{"formula": "LaGdSi2I2", "sg": "P3m1", "xc": "r2SCAN+rVV10", "net magnetization [μB/atom]": 0.00}
{"formula": "K5CsO2I2", "sg": "#65", "xc": "r2SCAN+SOC", "VB spin splitting [meV]": 0.00, "spin-splitting parameter α of the valence band [eV Å]": 0.00, "conduction-band spin splitting [meV]": 0.00, "k-linear conduction-band spin-splitting coefficient [eV Å]": 0.00}
{"formula": "Al6NiLa", "sg": "#123", "xc": "r²SCAN", "bare conduction-electron plasma energy Ep [eV]": 4.20, "minimum unscreened ħω_p over polarizations [eV]": 3.60, "energy of the lowest-lying plasmon [eV]": 14.55, "absorptance averaged over the solar spectrum in the opaque limit [%]": 41, "daylight transmission at 10 nm thickness [%]": 18, "spectral width of the hyperbolic regime [eV]": 0.00}
{"formula": "Al4GaCu3Sr2", "sg": "#115", "xc": "r²SCAN", "plasma frequency [eV]": 5.07, "r.m.s. Fermi speed [×10⁵ m/s]": 6.64, "λ × ρ0 [×10⁻¹⁶ Ω m²]": 13.2, "minimum unscreened plasma frequency [eV]": 3.58, "largest principal value of ωp [eV]": 5.66, "product of bulk resistivity and mean free path (ρ0λ) along the optimal axis [×10⁻¹⁶ Ω m²]": 10.5}
{"formula": "Ge3SbTe6", "sg": "#11", "xc": "r2SCAN+rVV10", "first-neighbor distance r(Ge–Te) [Å]": 2.68, "first-neighbor distance r(Sb–Te) [Å]": 2.85, "shortest Te–Te bond length [Å]": 2.88}
{"formula": "NdTa3O9", "sg": "P21/m", "xc": "r²SCAN", "electron DOS effective mass [m_0]": 1.1, "300 K effective density of conduction-band states NC [cm^-3]": 2.9e+19, "energy difference between the first and second conduction bands [eV]": 0.15, "mh [m_0]": 3.8, "valence band DOS mass [m_0]": 11, "effective density of states in the valence band at 300 K [cm^-3]": 8.6e+20}
{"formula": "W3MoTe8", "sg": "P-6m2", "xc": "HSE06", "calculated band gap [eV]": 1.20}
{"formula": "Mg2Pd8Te", "sg": "Immm", "xc": "r²SCAN", "imaginary part of the dielectric constant due to interband transitions at 0.5 eV": 64, "imaginary part of the dielectric constant due to interband transitions at 0.75 eV": 46, "imaginary part of the dielectric constant due to interband transitions at 1 eV": 36, "imaginary part of the dielectric constant due to interband transitions at 1.25 eV": 30, "imaginary part of the dielectric constant due to interband transitions at 1.5 eV": 26, "imaginary part of the dielectric constant due to interband transitions at 2 eV": 17}
{"formula": "Li2AgMnCl6", "sg": "P1", "xc": "r2SCAN+U", "calculated energy gap for the semiconducting spin direction [eV]": 4.16}
{"formula": "GdCaO2", "sg": "#166", "xc": "r²SCAN", "mean atomic volume [Å³ per atom]": 14.1}
{"formula": "Ni5Co4", "sg": "#87", "xc": "r²SCAN", "D(EF) [per eV per atom]": 0.94}
{"formula": "GaPd4MgSc2", "sg": "#123", "xc": "r²SCAN", "mean Bader effective charge QB of Sc [e]": 1.63, "mean Bader effective charge QB of Mg [e]": 1.56, "mean Bader effective charge QB of Pd [e]": -1.26, "mean Bader effective charge QB of Ga [e]": 0.22}